Simulation summary

Formula & Case & Theory & Remark & Result \\
\hline
hydroxylated monoclinic HfO2(-111), with 2.3 terminal OH and 2.3 bridging OH per nm² & surface O atom (bonded to H and Hf, and to Hf of the adsorbate; donating an H bond to I; 0.1 Å above the adsorbate-free surface's top heavy atom) beside reacted HfI4 (split into HfI3 (on Hf and O) and I (on Hf)), coverage 0.76 per nm² & r2SCAN+rVV10 & other products may be lower & d_O-H 1.00 Å; d_O-Hf 2.14 Å; O–Hf bond length to the adsorbate 1.98 Å; H···A contact length of the donated hydrogen bond (A = I) 2.29 Å \\
reaction step from Al(CH$_{3}$)$_{3}$* and MoO$_{2}$Cl$_{2}$* to Al(CH$_{3}$)$_{3}$Cl* and MoO$_{2}$Cl* on the Mo(110) facet & - & harmonic transition-state theory on rev-vdW-DF2 & this method missed its lab check on barriers; only an estimate, as no saddle converged & log10 of the forward rate coefficient in s⁻¹ per surface site at 200 °C, for unit coverages of the reactants 3.5; log10 of the forward rate coefficient in s⁻¹ per surface site at 300 °C, for unit coverages of the reactants 5.2; log10 of the forward rate coefficient in s⁻¹ per surface site at 400 °C, for unit coverages of the reactants 6.4 \\
amorphous MoO$_{3}$ with 4.1 × 10¹⁴ OH/cm² (model of Mo native oxide) & bis(2,4-dimethylpentadienyl)ruthenium adsorbed, A = 1.46 nm² per cell & optB88-vdW//r2SCAN+rVV10 & not checked against measurements; a structure isn't fully relaxed; includes a surface proton's move; its electronic state is in doubt; one patch of a glass that a learned potential made & energy of molecular adsorption, with negative values meaning bound -1.88 eV \\
amorphous Si$_{3}$N$_{4}$ with 4.3 NH$_{2}$ and 4.3 NH per 100 Å² of surface & reaction N-H* + SiPh(OMe)3 → N-SiPh(OMe)2* + MeOH (SiPh(OMe)3 = trimethoxy(phenyl)silane), A = 1.16 nm² per cell & HSE06-D3(BJ)//r2SCAN+rVV10 & r2SCAN+rVV10 missed its lab check on barriers; its edge-sharing tetrahedra may be unusually reactive; one patch of a glass that a learned potential made; the slab has a lower form & ΔE$_{TS}$ (vs. separated reactants) 0.22 eV \\